## La2Pt4AuSn3 [P-4m2, #115]
r2SCAN results
reflectance at 450 nm: 40 %
reflectance at 550 nm: 52 %
reflectance at 633 nm: 49 %
reflectance at 650 nm: 50 %

## Ni2Zn3Ge [Fd-3m, #227]
r2SCAN results
g(EF): 0.32 per eV per atom

## Sr3MnSb2O9 [P-3m1, #164]
r2SCAN+U results
cell volume per atom: 13.2 A^3/atom

## C19H17Cl2PPd [P-1, #2]
r2SCAN+rVV10 results
Pd 4d PDOS per atom integrated over occupied states: 8.9
barycentre of the filled part of the Pd 4d band referenced to the valence band edge Ev: -1.71 eV
C 2p PDOS per atom integrated over occupied states: 3.1
P 3p PDOS per atom integrated over occupied states: 2.8
H 1s PDOS per atom integrated over occupied states: 0.7
barycentre of the filled part of the H 1s band referenced to the valence band edge Ev: -5.44 eV

## PdAg2Zn3 [Cmmm, #65]
r2SCAN results
⟨q_Bader⟩(Pd): -0.58 e
⟨q_Bader⟩(Ag): -0.27 e
⟨q_Bader⟩(Zn): 0.37 e

## Na3Au2Sn4 [C2/m, #12]
r2SCAN results
absorptive part ε2 of the interband dielectric function averaged from 800 to 2500 nm: 14

## ScCo5Al4 [P4/mmm, #123]
r2SCAN results
minimum Co–Al interatomic distance: 2.46 Å
minimum Sc–Co interatomic distance: 2.66 Å

## Y3Ni4Al2 [C2/m, #12]
r2SCAN results
interband part of Im ε(ω) at a photon energy of 0.5 eV: 88
interband part of Im ε(ω) at a photon energy of 0.75 eV: 50
interband part of Im ε(ω) at a photon energy of 1 eV: 30
interband part of Im ε(ω) at a photon energy of 1.25 eV: 22
interband part of Im ε(ω) at a photon energy of 1.5 eV: 20
interband part of Im ε(ω) at a photon energy of 2 eV: 17

## YCoNiSi2 [I-4m2, #119]
r2SCAN results
magnetization M: 0.26 μB per atom

## NaTl3In2Br6 [C2/m]
r2SCAN+rVV10 shifted to the HSE06 gap results
calculated absorption onset energy minus bandgap: 0.08 eV
direct-transition absorption onset at α = 10 × 10⁴ cm⁻¹: 3.13 eV
direct absorption coefficient at 589 nm: 0.00 per μm
ideal solar conversion efficiency of a 0.5 micron thick PV cell without phonon-assisted absorption: 12.0 %

## Hf3Ag4 [I4/mmm, #139]
r2SCAN results
ρλ product along the least favorable axis: 54.3 ×10⁻¹⁶ Ω m²

## Sn4P3 [R-3m, #166]
r2SCAN results
reflectance at 450 nm: 72 %
reflectance at 550 nm: 69 %
reflectance at 633 nm: 72 %
reflectance at 650 nm: 71 %